the reaction MoO(OH)Br2* → MoO2Br2* + H* on Mo(111)
functional: RPBE//rev-vdW-DF2
remark: this method puts whole depositions too far uphill
surface reaction energy ΔE, each adsorbate in its own cell: -0.94 eV